Computed values

## Hf(NEtMe)4 adsorbed on hydroxylated β-Ga2O3(010), with 5.8 terminal OH and 5.8 bridging OH per nm², intact molecule, surface coverage 0.49 nm^-2
r2SCAN+rVV10 results
remark: at best metastable, as a reacted form is lower in r2SCAN+rVV10
deformation energy of the surface: 1.31 eV
deformation energy of the adsorbate: 1.76 eV
interaction energy of the deformed adsorbate and surface: -4.55 eV
nonlocal dispersion term of the adsorption energy: -1.11 eV